formula; symmetry; functional; mean Ca–neighbor distance (10 nearest neighbors) [angstrom]
ordered Ba0.5Ca0.5Se3; Amm2, #38; r²SCAN; 3.342